Task: estimate the PBEsol on r2SCAN geometries result for Ru replacing Co in cobalt disilicide (space group Fm-3m) (rich limits from the elemental reference phases or the onset of spontaneous vacancy formation, neglecting secondary compound phases) (remark: not checked against measurements).
Answer: dissolution energy of Ru from bulk Ru (Co-rich) 1.01 eV and dissolution energy of Ru from bulk Ru (Si-rich) -0.72 eV

Task: estimate the r2SCAN on r2SCAN+rVV10 geometries result for one CH4 molecule in amorphous Si<sub>36</sub>N<sub>22</sub>C<sub>28</sub>H<sub>54</sub> (SiCN:H, [H] = 39 at.%) (energetically preferred site in one glass model, centered 2.81 Å from the nearest atom of the unperturbed network, closest approach H–H at 2.33 Å) (remark: not checked against measurements; the glass is a bond-switching model).
Answer: E<sub>sol</sub> (vs. free gas, < 0 if bound) -0.09 eV

Task: estimate the r2SCAN on r2SCAN+rVV10 geometries result for one CO molecule in amorphous Si<sub>46</sub>N<sub>32</sub>C<sub>26</sub>H<sub>28</sub> (SiCN:H, [H] = 21 at.%) (most stable location in one simulation box, center-to-nearest-atom distance in undisturbed glass: 2.35 Å, shortest contact: C···H 2.28 Å) (remark: not checked against measurements; the glass is a bond-switching model; for the intact gas, which may also react with the glass).
Answer: E<sub>sol</sub> (vs. free gas, < 0 if bound) 0.08 eV

Q: What does optB86b-vdW on r2SCAN geometries give for Ru on Rh's site in Rh (space group Fm-3m) (remark: not checked against measurements)?
A: The dissolution energy of Ru, referenced to bulk Ru is 0.05 eV.

Task: estimate the rev-vdW-DF2 on r2SCAN+rVV10 geometries result for one H2O molecule in InGaZnO<sub>4</sub> glass (most stable location in one simulation box, center-to-nearest-atom distance in undisturbed glass: 2.07 Å, shortest contact: H···O 1.62 Å) (remark: not checked against measurements; a learned potential made the glass; for the intact gas, which may also react with the glass).
Answer: E<sub>sol</sub> (vs. free gas, < 0 if bound) -0.62 eV

Q: What does RPBE on r2SCAN geometries give for Pt replacing Al in titanium trialuminide (space group I4/mmm) (energetically preferred site among the inequivalent ones) (remark: not checked against measurements)?
A: The defect formation energy of dissolved Pt, chemical potentials fixed by bulk Pt and bulk Al is -0.84 eV.

Q: What does RPBE on rescaled r2SCAN geometries give for C bound to the Al vacancy in cobalt monoaluminide (space group Pm-3m) (C coordinated by 4 Co and 1 Al, vacancy formation energy included, C referenced to diamond and removed Al to elemental Al) (remark: not checked against measurements; run without spin, though r2SCAN would give the crystal moments)?
A: The E<sub>sol</sub> (no ZPE) is 4.03 eV.

Q: What does RPBE on rescaled r2SCAN geometries give for interstitial O in ScAl (space group Pm-3m) (most stable site, O next to 2 Al and 4 Sc, O taken from H2O with release of H2) (remark: not checked against measurements)?
A: The E<sub>sol</sub> (no ZPE) is -1.73 eV and the ΔE<sub>sol</sub> (with r2SCAN ZPE correction) is -1.95 eV.